Calculated properties

Task: estimate the LAK ΔSCF on r2SCAN geometries result for an O atom (neighbours Ga at 1.85 Å (which has 4 O), Zn at 2.05 Å (5 O), Zn at 2.12 Å (5 O), In at 2.19 Å (5 O); 3.77 Å from the defect) at interstitial H (charge -1; as H on metal; nearest metals Zn at 1.6 Å, In at 1.9 Å, Zn at 2.6 Å, Ga at 3.0 Å and In at 3.3 Å) in InGaZnO4 (amorphous) (remark: not checked against measurements; a learned potential made the glass; usually not the lowest form at this charge; without the cell's charged background, about 0.2 eV higher per unit of positive charge).
Answer: core-level O 1s binding-energy shift (relative to its element's mean in the defect-free film) -0.08 eV